## MgPb2SnTe2S2 (P2/m)
PBEsol results
energy of formation: -0.50 eV/atom

## MnP-type VS, (001) in-plane biaxial strain of +0.5%
HSE06 results
density of states within about 0.2 eV of the Fermi level: 0.389 states/eV per atom
energy relative to the unstrained cell: 0.558 meV/atom
mean in-plane stress, positive in tension: 1.431 GPa

## orthorhombic InZn2Cu3Hf3Mg3 (Imm2, no. 44)
PET-MAD-S 1.6 (machine-learned potential) results
shear modulus (Hill average): 47.80 GPa
Young's modulus (Hill average): 123.8 GPa
highest zone-centre vibration of the computed cell: 297.3 cm⁻¹
energy of mixing from MgHfCuZn and MgHfCuIn in the F-43m structure: -4.459 meV/atom
Poisson's ratio (Hill average): 0.295
longitudinal speed of sound in a polycrystal: 4.383 km/s

## L21 AlCu2Ti, +3% strain applied along the [110] axis
vdW-DF2 results
lowest optical phonon at the zone centre (negative if imaginary): 124.7 cm⁻¹

## cubic SnCoLa3 (Pm-3m, no. 221)
HSE06 results
volume: 29.4 Å³/atom

## TiO (P-62m), +4.5% biaxial strain in the (0001) plane
r2SCAN results
lowest optical phonon at the zone centre (negative if imaginary): 244.2 cm⁻¹

## Mg2GeO4 (Fd-3m), -3% uniaxial strain along [001]
PBEsol results
theoretical band gap: 3.28 eV
observed: Mg2GeO4 (spinel, Fd-3m): optical gap 5.1 eV (film, spectroscopic ellipsometry)

## tetragonal Y3Sc5N8 (P4mm, no. 99)
SG4 results
volume: 12.4 Å³/atom

## monoclinic BiAuKRb (P2_1/m, no. 11)
r2SCAN results
energy of formation: -0.52 eV/atom

## tetragonal TlHg2LiSe4 (I-42m, no. 121)
TM results
volume: 27.9 Å³/atom

## orthorhombic InWO4 (Cmmm, no. 65), (001) in-plane biaxial strain of +2%
r2SCAN results
longest distance from In to its first shell of neighbours: 2.196 Å
strain normal to the (001) plane: -1.839 %

## monoclinic MgLiCsS2 (C2/m, no. 12)
r2SCAN+rVV10 results
energy of formation: -1.65 eV/atom